{"formula": "monoclinic Ag2CO3", "xc": "r2SCAN", "rms displacement u_rms of O along [100] at T = 298 K [Å]": 0.161, "rms displacement u_rms of O along [010] at T = 298 K [Å]": 0.109, "u_rms,∥c(O, 298 K) [Å]": 0.132}
{"formula": "quadruple perovskite Cs4Bi2MnCl12", "xc": "r²SCAN+U+rVV10 and HSE06", "highest polar LO phonon frequency [1/cm]": 295}